Crystal & Space group & Functional & Plasma frequency [eV] & Rms Fermi velocity [×10⁵ m/s] & Resistivity times mean free path [×10⁻¹⁶ Ω m²] & Spin polarisation of current [%] \\
\hline
Ca3NTe & Pm-3m, #221 & r²SCAN & 3.59 & 6.03 & 23.4 & 14 \\